DFT results

formula  symmetry  system  functional  density of states N(E) averaged over approximately EF ± 0.4 eV [states/eV per atom]  spin polarisation near the Fermi level [%]  maximum site-projected spin moment [μ_B]
ordered MnS₀.₅Se₀.₅  R3̄m, rhombohedral  ferromagnetic configuration  DFT-PBE  0.545  -11.42  4.032